Task: estimate the r2SCAN molecular dynamics result for one impact of a neutral 5 eV Cl atom on uncovered W(110) substrate (normal incidence, aimed 0.1 Å from the topmost W atom, impact parameters 0.10 Å to top-layer W and 1.48 Å to W lying 2.1 Å below the top, slab temperature 0 K, depth measured from the topmost host atom (negative above it)) (remark: one trajectory, not a mean).
Answer: distance from the projectile to its nearest atom (at 1.3 fs) 3.57 Å, distance from the projectile to its nearest atom (at 11.5 fs) 2.94 Å, distance from the projectile to its nearest atom (at 21 fs) 2.29 Å, distance from the projectile to its nearest atom (at 33.6 fs) 1.68 Å, distance from the projectile to its nearest atom (at 37.1 fs) 1.76 Å and distance from the projectile to its nearest atom (at 50.1 fs) 2.59 Å

Q: What does r2SCAN molecular dynamics give for one impact of a neutral 5 eV Cl atom on Cl-terminated Si(100)-(2×1) (one Cl per dimer atom) (incident along the normal, aimed at a point 0.1 Å from the highest Si atom, on a line that passes 0.75 Å from Cl 1.9 Å above the top and 0.10 Å from Si at the top, slab at 0 K, depths below the host's highest atom, negative above it) (remark: one trajectory, not a mean)?
A: The distance from the projectile to its nearest atom (at 88.4 fs) is 2.54 Å, the distance from the projectile to its nearest atom (at 129.9 fs) is 2.52 Å, the distance from the projectile to its nearest atom (at 171.9 fs) is 3.11 Å, the distance from the projectile to its nearest atom (at 213.7 fs) is 2.54 Å, the distance from the projectile to its nearest atom (at 285.3 fs) is 2.50 Å and the distance from the projectile to its nearest atom (at 324.3 fs) is 1.99 Å.

Q: What does r2SCAN molecular dynamics give for one impact of a neutral 4 eV Xe atom on uncovered Pt(111) substrate (θi = 45° from the normal, impact parameters b1 = 1.53 Å and b2 = 1.54 Å (both top-layer Pt), Ts = 0 K, depth = 0 at the topmost host atom, negative above) (remark: one trajectory, not a mean)?
A: The distance from the projectile to its nearest atom (at 1.3 fs) is 4.47 Å, the distance from the projectile to its nearest atom (at 27.2 fs) is 4.07 Å, the distance from the projectile to its nearest atom (at 53.7 fs) is 3.72 Å, the distance from the projectile to its nearest atom (at 80.2 fs) is 3.37 Å, the distance from the projectile to its nearest atom (at 107.2 fs) is 2.81 Å and the distance from the projectile to its nearest atom (at 136.3 fs) is 2.38 Å.

Q: What does r2SCAN molecular dynamics give for one impact of a neutral 5 eV F atom on fluorinated monoclinic HfO2(-111), with 18.3 F per nm² (incident along the normal, on a line that passes 1.14 Å from F 1.0 Å above the top and 1.30 Å from Hf 0.5 Å below the top, slab at 0 K, depths below the host's highest atom, negative above it) (remark: one trajectory, not a mean)?
A: The distance from the projectile to its nearest atom (at 58.3 fs) is 1.75 Å, the distance from the projectile to its nearest atom (at 100.3 fs) is 2.05 Å, the distance from the projectile to its nearest atom (at 139.3 fs) is 1.82 Å, the distance from the projectile to its nearest atom (at 169.3 fs) is 2.20 Å and the distance from the projectile to its nearest atom (at 211.3 fs) is 2.09 Å.

Q: What does r2SCAN molecular dynamics give for one impact of a neutral 30 eV Ar atom on graphite(0001) surface (incident along the normal, aimed at a point 0.1 Å from the highest C atom, on a line that passes 0.10 Å from C at the top and 1.36 Å from C at the top, slab at 0 K, depths below the host's highest atom, negative above it) (remark: one trajectory, not a mean)?
A: The distance from the projectile to its nearest atom (at 1.1 fs) is 3.42 Å, the distance from the projectile to its nearest atom (at 6.5 fs) is 2.77 Å, the distance from the projectile to its nearest atom (at 12 fs) is 2.14 Å, the distance from the projectile to its nearest atom (at 17.9 fs) is 1.62 Å, the distance from the projectile to its nearest atom (at 22.5 fs) is 1.45 Å and the distance from the projectile to its nearest atom (at 29.4 fs) is 1.66 Å.